Calculated properties

hydroxylated monoclinic HfO2(001), with 7.6 bridging OH per nm², F atom (in F5Mo; bonded to Mo, and to Hf of the surface) of reacted MoF6 (split into F5MoO (with O from the slab, on Hf) and F (on Hf)), coverage 0.95 per nm²
functional: PBEsol ΔSCF on r²SCAN+rVV10 geometries
remark: not checked against measurements; other products may be lower
core-level F 1s binding-energy shift (relative to F bonded to Mo in gaseous MoF6): -3.22 eV